DFT results

Compound; Space group; Case; experiment; Functional; Remark; Result
Sc2S3; R-3c; -0.8% biaxial strain in the (11-20) plane; unstrained Sc2S3 (Fddd): band gap = 2.78 eV; RS-DDH; -; theoretical band-gap energy 2.51 eV
Nb3In; P4/mmm; -; -; PBEsol; -; heat of formation -0.05 eV/atom
TaWCN; Pmm2; -; -; PET-OMat-S (machine-learned potential); -; lowest Γ-point phonon frequency excluding acoustic modes (imaginary reported as negative) 171.3 1/cm
YLaAl2O6; R-3; -; -; r2SCAN; -; heat of formation -3.41 eV/atom
La2STeH2; P-3m1; -; -; r2SCAN; -; "orientationally averaged electronic relative permittivity εr,∞ 7.695; direction-averaged n(0) 2.774; signed birefringence (nε − nω) -0.023"
MgS2; Pa-3; +2% biaxial strain in the (001) plane, other dimensions held; -; GW (G0W0@r²SCAN); -; theoretical band-gap energy 4.32 eV
In3Ga2P2Sb3; C2; -; -; r²SCAN+D3(BJ); doubtful; static dielectric constant ε0 15.1
NbIrSi2; Pmc21; -; -; PET-OMat-S (machine-learned potential); -; lowest Γ-point phonon frequency excluding acoustic modes (imaginary reported as negative) 75.88 1/cm
AuPd3In2; Amm2; -; -; MACE-MPA-0 (machine-learned potential); -; heat of formation -0.44 eV/atom
ordered Pd2Si0.75Ge0.25; I4mm; -; -; HSE06; -; theoretical band-gap energy 0.00 eV
BaYAu2; P4/mmm; -; -; r2SCAN; doubtful; mean density of states in a window of roughly ±0.2 eV centred on EF 0.767 states/eV per atom
Zr3Ti2Zn; P4/mmm; -; -; PET-OMAD-S (machine-learned potential); -; K0 93 GPa
B3N2P; I-4m2; -; -; mBJ; doubtful; reciprocal of the direction-averaged inverse hole effective mass 0.345 m0
Cs2Na2HfSe3S; P1; -; -; r2SCAN; -; V/N 37.7 Å3/atom
Ca3GaAsO3; P63/mmc; -; -; r²SCAN+D4; without LO-TO splitting; highest optical phonon frequency at Γ 862 1/cm
RbHS; P21/m; -; -; PBEsol; -; V/N 25.5 Å3/atom